Q: What does ωB97M-V/SMD//B3LYP-D4 give for the first intermediate in the aqueous cleavage of the Si-Si bond of SiH(OH)-SiH2 in the ring SiH(OH)(SiH2)3 (a cluster model of amorphous silicon) by F⁻ (3 further explicit waters, etchant at 1 mol/L, associative path; at this point: adduct)?
A: The Si-Si Wiberg bond order (bond to the leaving group) is 0.70, the intrinsic atomic orbital charge on the central Si is 0.97 e, the intrinsic atomic orbital charge on the leaving Si is -0.04 e and the Si-F Wiberg bond order (new bond) is 0.40.

Task: estimate the CCSD(T)//PBE0-D3(BJ) result for the gas-phase reaction SiMe(OMe)3 + H2O → Si(OH)(OMe)3 + CH4 (remark: not checked against measurements; the barrier from the reactants' complex may be much higher).
Answer: activation enthalpy at 298 K (one step, from separated reactants) 172.3 kJ/mol

Q: What does r²SCAN give for a freestanding (110) thin film (t = 0.64 nm) of Al1 Ir1 in Pm-3m, no. 221 (thickness: 3 atomic layers, top-side adsorbate: ordered F at 7.9 atoms/nm², temperature: 300 K, transport direction: [1-10]) (remark: not checked against measurements)?
A: The ballistic conductance per width is 3.82 G₀/nm, the ballistic conductance per cross-sectional area is 0.466 ×10¹⁵ S/m², the ratio to the bulk's ballistic conductance per area is 1.52, the ratio to the bulk's conductivity (at the same constant relaxation time) is 0.981 and the ratio to the clean film's ballistic conductance (along the same crystal direction) is 0.550.

Task: estimate the ωB97M-V/SMD//B3LYP-D4 result for the aqueous oxidation of the Si-Sn bond of SiF3-SnH3 (a cluster model of SiGeSn) by H2O2 (3 further explicit waters, etchant at 1 mol/L, multistep oxidation) (remark: this method missed its lab check; the change with temperature is unreliable).
Answer: Gibbs energy barrier at 80 °C (largest rise from the reactants or any minimum reached first) 83.3 kJ/mol and log10 of the Eyring rate per bond in s⁻¹ (80 °C, 1 mol/L of etchant) 0.5

Q: What does CCSD(T)//ωB97X-D3(BJ) give for the gas-phase dissociative electron attachment e⁻ + GeMeI → GeI + CH3⁻ (remark: not checked against measurements)?
A: The thermochemical threshold energy at 0 K is 2.56 eV.

Q: What does HISS give for Ru incorporated on the Al sublattice (Ru_Al) in Al1 N1 (total magnetic moment 1 μB for q = +2 and 0 μB for q = +1)?
A: The mass-weighted displacement ΔQ between the charge states (+2/+1) is 0.96 amu^½ Å and the largest displacement of an atom between the charge states (+2/+1) is 0.07 Å.

Task: estimate the harmonic transition-state theory on r2SCAN+rVV10//rev-vdW-DF2 result for the reaction CNH2* → NH2* + C* on Si-terminated MnP-type RhSi(011) (axes b < a < c) (remark: the same calculation in rev-vdW-DF2 missed its lab check on barriers).
Answer: log10 of the forward rate constant in s⁻¹ (200 °C) -1.7, log10 of the forward rate constant in s⁻¹ (300 °C) 0.9, log10 of the forward rate constant in s⁻¹ (400 °C) 2.7 and log10 of the backward rate constant in s⁻¹ (300 °C, per site at unit coverages) -0.9

Task: estimate the vdW-DF2 result for HfBr4 adsorbed on bare Co(0001) (coverage 1.19 per nm², intact) (remark: the same calculation in r2SCAN+rVV10 missed its lab check).
Answer: adsorption energy (negative if bound) -1.11 eV

Q: What does rev-vdW-DF2 give for the reaction Ti(CH3NCH2)(N(CH3)2)* → Ti(N(CH3)2)* + CH3NCH2* on Si/Ti-terminated C54-TiSi2(131) (axes a < b < c) (remark: this method missed its lab check; the barrier may be too low, as DFT didn't follow the whole path)?
A: The activation barrier from the adsorbed reactant is 1.59 eV.

Task: estimate the scalar-relativistic MP2 result for the Ni–I pair (neutral atoms, isolated) (lowest-energy electronic solution found, head-on encounter, energy as ECM) (remark: not checked against measurements).
Answer: distance of closest approach (at 1 eV) 1.769 Å, distance of closest approach (at 3 eV) 1.700 Å, distance of closest approach (at 10 eV) 1.549 Å, distance of closest approach (at 30 eV) 1.342 Å and distance of closest approach (at 100 eV) 1.089 Å

Task: estimate the r²SCAN result for an O atom (bonded to 1 In, 2 Ga and 1 Zn; to 1 In, 1 Ga and 1 Zn without the defect; 3.44 Å from the defect) at interstitial H (charge -1; as a hydroxyl; nearest metals In at 2.6 Å, Ga at 2.6 Å, Ga at 3.1 Å, In at 3.3 Å and Ga at 3.4 Å) in underdense amorphous InGaZnO4 of density 5.53 g/cm³ (remark: such values missed their lab check; a learned potential made the glass; metals trap two of the electrons, and in HSE06 such forms are almost never as stable as charge +1).
Answer: quadrupole coupling C_Q of ¹⁷O 2.56 MHz and field-gradient asymmetry η 0.76

Q: What does HSE06 on r2SCAN geometries give for an O atom (bonded to 3 Ga; 3.26 Å from the defect) at an O vacancy (charge 0; the missing O was bonded to 1 In and 2 Ga; nearest metals In at 1.5 Å, Ga at 1.8 Å, Ga at 2.5 Å, Ga at 3.4 Å and Ga at 3.7 Å) in a-InGaO (In:Ga = 1:5) (remark: such values missed their lab check; a learned potential made the glass)?
A: The quadrupole coupling C_Q of ¹⁷O is 5.16 MHz.

Q: What does HSE06 on r2SCAN geometries give for an In atom (bonded to 6 O; 3.47 Å from the defect) at an O vacancy (charge +2; the missing O was bonded to 2 In and 1 Ga; nearest metals Ga at 1.8 Å, In at 2.5 Å, In at 2.6 Å, In at 2.9 Å and In at 3.4 Å) in a-InGaO (In:Ga = 2:1) (remark: such values missed their lab check, which had only other elements; a learned potential made the glass; includes a lasting rearrangement of the glass)?
A: The quadrupole coupling C_Q of ¹¹⁵In is 185 MHz.

Task: estimate the B2GP-PLYP-D3(BJ)//ωB97X-D3(BJ) result for the gas-phase ion-pair formation e⁻ + Rh(thd) → Rh⁺ + thd⁻ + e⁻ (thd: 2,2,6,6-tetramethyl-3,5-heptanedionato) (remark: not checked against measurements; a ground state's spin is unsure; an atom's spin-orbit lowering may be too small).
Answer: thermochemical threshold energy at 0 K 7.92 eV

Q: What does r²SCAN give for Al on one Mo site paired with F displaced from the center of a second, vacant Mo site in Mo in Im-3m, no. 229 (separated by 3.77 Å, their lattice sites by 4.46 Å, 2 host atoms adjacent to both, 5 Mo around F, 108-site supercell)?
A: The change in the relaxation volume on pairing is -0.2 Å³, the largest displacement of a host atom is 0.09 Å, the Bader charge of Al is 1.03 e, the shortest Al-Mo distance is 2.76 Å, the displacement of Al off the lattice site is 0.01 Å and the Bader charge of F is -0.79 e.

Q: What does rev-vdW-DF2 give for SiH4* on tetragonal MoSi2(110) (Mo/Si termination)?
A: The shortest bond from adsorbate Si to surface Si is 2.48 Å, the shortest bond from adsorbate Si to surface Mo is 2.85 Å, the shortest bond from adsorbate H to surface Mo is 1.82 Å and the longest Si-H bond length within the adsorbate is 1.88 Å.

Task: estimate the PBEsol ΔSCF on r2SCAN+rVV10 geometries result for a surface Si atom (bonded to 3 Si, and to C of the adsorbate; 0.4 Å below the adsorbate-free surface's top heavy atom; one of 2 alike) beside intact adsorbed CF2 on clean Si(100)-p(2×2) with buckled dimers (θ = 0.85 nm⁻²).
Answer: core-level Si 2p3/2 binding energy (from the vacuum level of the adsorbate-free surface, calibrated to one measured line) 104.21 eV and core-level Si 2p3/2 binding-energy shift (relative to the substrate's own line) -0.13 eV

Task: estimate the scalar-relativistic r2SCAN result for the Cs–Pt pair (neutral atoms, isolated) (lowest-energy state found, ratio of the interatomic potential to the unscreened nuclear repulsion) (remark: not checked against measurements; lacks spin-orbit coupling, which matters here).
Answer: screening function (2 Å apart) 1.08e-06, screening function (2.2 Å apart) -7.4e-05 and screening function (2.4 Å apart) -0.000104

Task: estimate the r2SCAN+rVV10 result for the reaction C2H5O* + H2O → EtOH + OH* at a full inhibitor layer of ethanol (bound by EtOH → C2H5O* + ½ H2; 6.7 per nm²) on bare TiN(100) (1.78 nm² cell) (remark: the reference surface relaxed to a lower form).
Answer: Bader charge of the reacting H atom at the transition state 0.64 e

Task: estimate the optB88-vdW//rev-vdW-DF2 result for adsorbed CH3N on Ni–Si-terminated NiSi(010) (lattice constants ordered b < a < c) (remark: the same calculation in rev-vdW-DF2 missed its lab check).
Answer: formation energy (against CH4(g), NH3(g) and H2(g)) -0.10 eV

Q: What does scalar-relativistic PBE0 give for the Te–Os pair (neutral atoms, isolated) (collision treated classically, repulsive wall only, lowest state found, as a function of relative translational energy) (remark: not checked against measurements)?
A: The momentum-transfer cross section (at 100 eV) is 5.69 Å², the momentum-transfer cross section (at 300 eV) is 3.75 Å², the momentum-transfer cross section (at 1000 eV) is 2.16 Å² and the momentum-transfer cross section (at 3000 eV) is 1.22 Å².

Q: What does HSE06 on r2SCAN geometries give for the nearest metal to an H on metal at interstitial H (charge -1) in a-InGaZnO (In:Ga:Zn = 4:2:3) (remark: such values missed their lab check; a learned potential made the glass; some sites include a lasting rearrangement of the glass; most sites probably have a lower form)?
A: The size of the quadrupole coupling C_Q of ⁶⁷Zn (mean over 7 sites where that is Zn) is 21.9 MHz, the size of the quadrupole coupling C_Q of ⁶⁷Zn (lowest of 7 sites where that is Zn) is 9.7 MHz, the size of the quadrupole coupling C_Q of ⁶⁷Zn (highest of 7 sites where that is Zn) is 34.3 MHz, the scatter (1σ) of the size of the quadrupole coupling C_Q of ⁶⁷Zn (over 7 sites where that is Zn) is 7.5 MHz, the size of the quadrupole coupling C_Q of ⁶⁷Zn (mean over the 4 sites where it's bonded to 3 O and 1 H) is 25.5 MHz and the size of the quadrupole coupling C_Q of ⁶⁷Zn (mean over the 3 sites where it's bonded to 4 O and 1 H) is 17.2 MHz.

Q: What does CCSD(T)//ωB97X-D3(BJ) give for the reaction GaCl(NH2)2(g) + e⁻ → GaCl(NH2)⁺(g) + NH2(g) + 2e⁻ (remark: not checked against measurements)?
A: The thermochemical threshold energy at 0 K is 11.30 eV.

Task: estimate the RPBE//rev-vdW-DF2 result for CH2CO* on Pt(111) (remark: the same calculation in rev-vdW-DF2 missed its lab check).
Answer: adsorption energy (negative if bound) -1.09 eV and formation energy (against CH4(g), H2O(g) and H2(g)) 2.86 eV